DFT results

r2SCAN+rVV10 predicts that YTlBr$_{4}$ (C2/m) has a hole band mass in a direction inclined at 10° to [001] of 0.43 m_0, a m$_{h}$* (∥ b) of 2.0 m_0 and an effective hole mass along a direction tilted 10° from the normal to the b–c plane of 4.5 m_0.